## LaB3C3 clathrate
DFT-PBE results
net moment: 0.00 μB/atom

## CaBiF7 [P21]
DFT (r2SCAN) results
net moment: 0.00 μB/atom

## Ta3PoI7 [P3m1]
r²SCAN+rVV10 results
volume: 32.6 Å³/atom

## Zn2AlCr3O8 [R-3m]
DFT (r2SCAN) results
energy of formation: -2.43 eV/atom